At the vdW-DF-cx level, Ba4Zn2Bi3Sb (space group Cm, monoclinic) (remark: doubtful: it includes the strain energy of another functional's geometry) shows an enthalpy of mixing ΔH_mix from the Cmc21 end members Ba2ZnBi2 and Ba2ZnSb2 of 0.014 meV per atom.
At the PBEsol level, Ba2ZnBiSb (space group Cmc21, orthorhombic) shows an enthalpy of mixing ΔH_mix from the Cmc21 end members Ba2ZnBi2 and Ba2ZnSb2 of -0.526 meV per atom.